Simulation summary

When In substituting for Ga ($\mathrm{In_{Ga}}$) (3-fold site) in rhombohedral Sr$_6$Ga$_5$N [R$\bar{3}$c] (1 of 10 replaced) is calculated with PET-OMat-S (machine-learned potential), the substitutional energy is 0.0 eV.
When an orthorhombic NiIn$_2$(010) slab [Fddd] (slab thickness = 4.7 Å) is calculated with r²SCAN+rVV10 (remark: doubtful: the k-mesh, or the interpolation on it, may be too coarse), the work function is 4.3 eV.